* PdAuBi4 in P21/c, (010) surface, 6.8 Å film: r2SCAN meta-GGA (remark: doubtful) DOS near EF (about ±0.2 eV) 0.543 states/eV per atom
* BaCuBSe3 in C2/m, (100) surface, 5.1 Å film: r2SCAN meta-GGA γ_surf 0.35 J/m²
* rhombohedral NaS₂Zr(112̄0) slab in R3̄m, 5.4 Å thick layer: TM (remark: doubtful: it includes the strain energy of another functional's geometry) γ_surf 0.90 J/m²
* rhombohedral Ni₃Ta in R3̄m: DFT (PBEsol) formation enthalpy -0.35 eV/atom
* monoclinic Cs₄O₅Sb₂ in Cm, neutral O monovacancy (3-fold site), 44-atom cell, chemical potentials of the pure elements: MACE-MPA-0 (machine-learned potential) energy of formation 3.48 eV
* monoclinic BrIOY₂ in C2/m: vdW-DF-cx (remark: doubtful: it includes the strain energy of another functional's geometry) E_mix (ref. Y₂OBr₂ and Y₂OI₂, both C2/m) 2.363 meV atom⁻¹
* cubic RhZn(110) slab in Pm3̄m, 6.3 Å thick layer: r²SCAN+SOC DOS near EF (about ±0.2 eV) 0.816 states/eV per atom
* U2N3 in P-3m1, (10-11) surface, 8.3 Å film: PBEsol+SOC WF 3.16 eV
* trigonal Pt₂Sc₃(101̄0) slab in P3̄m1, 15.7 Å thick layer: r²SCAN+rVV10 (remark: doubtful: it includes the strain energy of another functional's geometry) γ_surf 2.01 J/m²
* Ba2IrAgC in P4/mmm, neutral Ir-on-Ag antisite, 30-atom cell, from the pure elements: TM (remark: doubtful: it includes the strain energy of another functional's geometry) energy of formation 1.46 eV
* Hf2MnIr in Fm-3m, Ni substituting for Ir, 1 in 8: DFT (PBEsol) DOS near EF (about ±0.4 eV) 0.426 states/eV per atom, DOS spin polarization near EF -0.35 %
* monoclinic HfN₁₆Ti₁₁ in Pm: HISS+SOC calculated band gap 1.51 eV
* hexagonal PdSiZr(101̄0) slab in P6̄2m, 17.1 Å thick layer: r²SCAN+SOC WF 3.20 eV
* monoclinic CGe₅Si₃Sn₃ in Cm, neutral Sn monovacancy (next to 1 C), periodic cell with 36 atoms: r2SCAN meta-GGA (remark: doubtful: the result may have an error that comes from the set-up or the analysis) average nearest-neighbor outward relaxation at the defect site 0.287 Å
* orthorhombic CuSiO₃ (copper metasilicate) in Pmma, Nb at the Si position, 12.5% Nb substitution: CAM-B3LYP (remark: not the ground state) net spin magnetization integrated over the cell 7 Bohr magnetons, largest atomic spin magnetic moment 0.747 Bohr magnetons
* rhombohedral perovskite CuLaO₃: optB86b-vdW+U DOS near EF (about ±0.4 eV) 0.262 states/eV per atom